r²SCAN predicts that CoNiCu6(11-20) surface (P3m1) (3.7 Å film) has a work function φ of 4.45 eV.
r²SCAN gives a film with its surfaces parallel to the (001) planes of thorium nitride (about 13 Å thick) a work function φ of 1.81 eV.